{"formula": "Sr2ScBiO6", "sg": "R-3", "xc": "CAM-B3LYP", "theoretical bandgap [eV]": 6.7}
{"formula": "γ-magnesium orthogermanate", "case": "tin replacing germanium (Sn_Ge), 1 in 8", "xc": "MACE-MPA-0+D3(BJ) (machine-learned potential)", "substitutional energy [eV]": 0.6}
{"formula": "Ti3MoAl2", "sg": "P-3m1, #164", "xc": "LDA", "density of states N(E) averaged over approximately EF ± 0.2 eV [states/eV per atom]": 0.455}
{"formula": "L21 TiFe2Si", "case": "(110) face, 4.0 Å film", "xc": "r²SCAN", "remark": "doubtful", "workfunction [eV]": 4.0}